{"compound": "Ti substitutionals on Si sites at the (131) TB in C54 TiSi₂", "system": "solute density 1.37 per nm², axis labels chosen so that a < b < c", "method": "RPBE", "remark": "not checked against measurements", "segregation energy at the most favourable site relative to the corresponding bulk TiSi₂ site, negative if bound [eV]": -0.91}